| compound | symmetry | case | theory | remark | result |
|---|---|---|---|---|---|
| MgY | P-6m2 | neutral Y vacancy (next to 3 Mg and 9 Y), 24-atom cell, Mg-rich | DFT-PBEsol | - | E<sub>form</sub> 1.05 eV |
| HfSn<sub>3</sub>S<sub>8</sub> | No. 1 | - | DFT (LDA) | - | theoretical energy gap between occupied and unoccupied states 0.000 eV |
| PdNiGe<sub>2</sub> (100) | No. 31 | t<sub>film</sub> = 5.3 Å | DFT-PBE | doubtful: it includes the strain energy of another functional's geometry | γ<sub>surf</sub> 1.17 J/m2 |
| AgCu2Sn | - | (100) film, about 9 Å thick (on the ordered crystal's own axes), with Al for the outermost Sn | DFT-r2SCAN | - | work function 4.65 eV |
| tetragonal LaOF | No. 129 | neutral interstitial lanthanum (La<sub>i</sub>), 24 atoms per supercell | DFT-PBE | - | cell spin magnetic moment 1 μ_B; largest local spin magnetic moment μ<sub>spin</sub> 0.510 μ_B |
| HfZr<sub>2</sub>N<sub>3</sub> (010) | No. 71 | t<sub>film</sub> = 9.1 Å | DFT-r2SCAN | doubtful: it includes the strain energy of another functional's geometry | γ<sub>surf</sub> 1.63 J/m2 |
| AlPS<sub>3</sub> | - | sheet | DFT-PBEsol | - | ΔE<sub>f</sub> -0.48 eV atom⁻¹ |
| Hf<sub>2</sub>CO | No. 166 | - | DFT (LDA) | doubtful: it includes the strain energy of another functional's geometry | ΔE<sub>f</sub> -2.09 eV atom⁻¹ |